Compound & Symmetry & Functional & Lowest direct band-to-band transition energy minus band gap in DD-r2SCANH [eV] \\
\hline
Al3AgAs2Te2 & Fmm2 & DD-r2SCANH with spin-orbit coupling & 0.00 \\